| Compound | Symmetry | Case | Method | Remark | Energy of formation [eV] |
|---|---|---|---|---|---|
| ordered Rb0.5K0.5PbI3 | R3, No. 146 | neutral potassium self-interstitial, 30-site supercell, all Δμ = 0 relative to the elemental phases | rMS-RPBEl | doubtful: it includes the strain energy of another functional's geometry | -0.36 |
| GaIn2P2As | P-3m1, No. 164 | neutral antisite indium on the phosphorus sublattice, 24-site supercell, all Δμ = 0 relative to the elemental phases | MACE-MPA-0 (machine-learned potential) | - | 0.23 |
| La2Pt4GaAl3 | P-4m2 | neutral H interstitial, 40-atom cell, from the pure elements | PET-MAD-S 1.6 (machine-learned potential) | - | 0.01 |
| Al2Ga2BAs5 | Cm, No. 8 | neutral antisite aluminum on the arsenic sublattice (site 4 of 5), 30-site supercell, all Δμ = 0 relative to the elemental phases | PET-OMat-S (machine-learned potential) | - | 2.49 |
| Ta4FeP | P4/mcc | neutral Fe-on-Ta antisite, 24-atom cell, from the pure elements | SevenNet-l3i5 (machine-learned potential) | - | 0.40 |
| Ca5Y3S8 | R-3m | neutral Ca vacancy (site 2 of 3), 32-atom cell, from the pure elements | TM | doubtful: it includes the strain energy of another functional's geometry | 2.19 |
| ScFe3 | R-3m | neutral Fe-on-Sc antisite (20-fold site), 36-atom cell, Fe-rich | r²SCAN | doubtful | 1.85 |
| Ga2Se2Te | Cc, No. 9 | neutral tellurium vacancy defect, 40-site supercell, all Δμ = 0 relative to the elemental phases | MS0 | doubtful: it includes the strain energy of another functional's geometry | 2.20 |
| TiS2 | I4/m | neutral Ti vacancy, 36-atom cell, S-rich | SevenNet-0+D3(BJ) (machine-learned potential) | - | 1.23 |
| PdIr2Ti3 | P4/mmm, No. 123 | neutral antisite titanium on the palladium sublattice, 24-site supercell, all Δμ = 0 relative to the elemental phases | r²SCAN | - | 1.32 |
| CdGeTeO6 | P312, No. 149 | neutral cadmium self-interstitial, 27-site supercell, all Δμ = 0 relative to the elemental phases | r²SCAN | - | 2.83 |
| Al5Ag3 | P2/m, No. 10 | neutral aluminum vacancy defect (next to 5 Ag and 7 Al), Ag-rich environment, 32 atoms per supercell | rev-vdW-DF2 | doubtful: it includes the strain energy of another functional's geometry | 0.73 |